Simulation summary

With r²SCAN+U, we obtain for CuSr$_2$O$_3$ (No. 71) a site magnetic moment (max.) of 0.53 μB, a spontaneous magnetization of 0.00 T and a lowest energy among non-FM spin configurations, referenced to FM of -175 meV per magnetic atom. Experiment gives it an ordered moment of 0.06 μB (for Cu). Calculations on Ir$_3$VNbTaGe$_3$ (No. 44) with r²SCAN yield a ρ$_{calc}$ of 11.91 g/cm^3, a signed distance to the hull of all other phases (positive above) of 10 meV/atom and an atomization energy per atom of 6.44 eV per atom.